First-principles data

Task: estimate the DFT-r2SCAN result for BaTh2S4 [Cmcm].
Answer: magnetization M 0.0 μ_B/atom

Q: What does DFT-HSE06 give for CuCdGeO4 [P4122]?
A: The magnetization M is 0.0 μ_B/atom.

Task: estimate the DFT-HSE06 result for CaTi2O5 [Cmmm].
Answer: magnetization M 0.0 μ_B/atom

Task: estimate the DFT-r2SCAN result for YRh2P2 [I4/mmm].
Answer: magnetization M 0.0 μ_B/atom

Task: estimate the DFT-r2SCAN result for La3Mg3Ru2 [C2/m].
Answer: magnetization M 0.0 μ_B/atom

Task: estimate the r2SCAN+rVV10 result for LiHoTe2 [Fd-3m] (remark: 4f moments left out).
Answer: magnetization M 0.0 μ_B/atom

Q: What does DFT-r2SCAN give for CoNi3Pd2 [C2/m]?
A: The magnetization M is 0.8 μ_B/atom.

Q: What does HSE06+D3 give for CdInSbTe [R3m]?
A: The magnetization M is 0.0 μ_B/atom.

Q: What does r2SCAN+rVV10 give for Al4Sb3As [Pmn21]?
A: The magnetization M is 0.0 μ_B/atom.

Task: estimate the DFT-HSE06 result for Ca9Si4O16(O2) [P21/c].
Answer: magnetization M 0.0 μ_B/atom

Q: What does r2SCAN+U give for CuFe7Si4O16 [Pc]?
A: The magnetization M is 0.0 μ_B/atom.

Q: What does DFT-r2SCAN give for MnCoB8 [P2/m]?
A: The magnetization M is 0.2 μ_B/atom.

Q: What does r2SCAN+rVV10 give for CuAsSe2 [Cmc21]?
A: The magnetization M is 0.0 μ_B/atom.

Q: What does r2SCANh give for In8Ga24BiP31 [P1]?
A: The magnetization M is 0.0 μ_B/atom.

Q: What does DFT-r2SCAN give for IrCu2Zn [P4/mmm]?
A: The magnetization M is 0.0 μ_B/atom.

Q: What does PBE0 give for NaAgBeSiS4 [I-4]?
A: The magnetization M is 0.0 μ_B/atom.